Task: estimate the MS2 result for VTiTaSi3 (Imm2) (remark: doubtful: it includes the strain energy of another functional's geometry).
Answer: E_form -0.03 eV atom⁻¹

Task: estimate the DFT (r2SCAN) result for monoclinic Nb2IrAl5 (C2/m).
Answer: E_form -0.35 eV atom⁻¹

Task: estimate the MACE-MPA-0 (machine-learned potential) result for cubic K2CaPbI6 (Fm-3m).
Answer: E_form -1.34 eV atom⁻¹

Q: What does AM05 give for Ag5Au3 (P4/mmm) (remark: doubtful: it includes the strain energy of another functional's geometry)?
A: The E_form is -0.01 eV atom⁻¹.

Task: estimate the RPA@r2SCAN result for tetragonal HfTiRuFe (P4mm).
Answer: E_form -0.52 eV atom⁻¹

Task: estimate the DFT (r2SCAN) result for orthorhombic RbAlS2 (Immm).
Answer: E_form -1.51 eV atom⁻¹

Task: estimate the DFT (r2SCAN) result for tetragonal Sc3CoIn2 (P4/mmm) (remark: doubtful: it includes the strain energy of another functional's geometry).
Answer: E_form -0.50 eV atom⁻¹

Q: What does r2SCAN+SOC give for tetragonal Ag3AuIn8 (I4/m) (remark: doubtful: it includes the strain energy of another functional's geometry)?
A: The E_form is -0.08 eV atom⁻¹.

Q: What does PET-OMat-S (machine-learned potential) give for monoclinic HfTi2Si3 (C2/c)?
A: The E_form is -0.76 eV atom⁻¹.

Q: What does r2SCAN+D3(BJ) give for SnI3Br (Pmn21)?
A: The E_form is -0.77 eV atom⁻¹.

Task: estimate the DFT (r2SCAN) result for monoclinic Pt8AgAu (P2/m).
Answer: E_form 0.00 eV atom⁻¹

Q: What does r2SCAN+D3(BJ) give for orthorhombic W3MoSe6Te2 (Pmm2)?
A: The E_form is -0.50 eV atom⁻¹.

Q: What does SCAN give for cubic BaCaSc4O8 (F-43m) (remark: doubtful: it includes the strain energy of another functional's geometry)?
A: The E_form is -3.64 eV atom⁻¹.

Q: What does r2SCAN+rVV10 give for CS2 (Cmce)?
A: The E_form is 0.21 eV atom⁻¹.

Task: estimate the MS0 result for In4N3P (Cm).
Answer: E_form 0.11 eV atom⁻¹

Task: estimate the hybrid DFT (HSE06) result for monoclinic MnCoPtAu6 (Cm) (remark: doubtful: it includes the strain energy of another functional's geometry).
Answer: E_form -0.19 eV atom⁻¹

Q: What does LAK give for cubic Ca2ScNbO6 (Fm-3m)?
A: The E_form is -3.26 eV atom⁻¹.

Q: What does DFT (PBEsol) give for monoclinic ZnInGaSe2Te2 (C2)?
A: The E_form is -0.44 eV atom⁻¹.

Task: estimate the WC result for tetragonal Sc2PtGa (P4/mmm).
Answer: E_form -0.98 eV atom⁻¹

Task: estimate the PET-OMat-S (machine-learned potential) result for rhombohedral Mg2Hg2ZnSe5 (R3m).
Answer: E_form -0.70 eV atom⁻¹

Q: What does rev-vdW-DF2 give for TaRe2Se4Te2 (P3m1)?
A: The E_form is -0.12 eV atom⁻¹.

Q: What does rev-vdW-DF2 give for monoclinic ZrSn3S8 (Cm)?
A: The E_form is -0.78 eV atom⁻¹.

Q: What does rSCAN give for Mg2HgCdSe4 (P3m1) (remark: doubtful: it includes the strain energy of another functional's geometry)?
A: The E_form is -0.99 eV atom⁻¹.

Q: What does hybrid DFT (HSE06) give for rhombohedral ordered Hg0.25Zn0.75S (R3m) (remark: doubtful: it includes the strain energy of another functional's geometry)?
A: The E_form is -0.73 eV atom⁻¹.